hydroxylated m-HfO2(-111) with terminal and bridging OH coverages of 2.3 and 2.3 nm⁻², surface O atom (bonded to 2 H and Hf; 0.5 Å above the adsorbate-free surface's top heavy atom) beside intact adsorbed CoCp(CO)2, coverage 0.76 per nm² by r2SCAN+rVV10 (remark: a bond of the surface opens) -> d_min(O–H) 0.96 Å, maximum bond distance r_max(O–H) 0.97 Å, r(O-Hf) 2.30 Å